DFT results

We ran PET-OMat-S (machine-learned potential) on ErPtP (F-43m) (remark: without LO-TO splitting) and found that its highest Γ-point phonon frequency is 180 cm-1.

When Cu2HgSnS4 (I-42m) (+2% uniaxial strain along [110]) is calculated with PET-OMat-S (machine-learned potential) (remark: without LO-TO splitting), the highest Γ-point phonon frequency is 318 cm-1.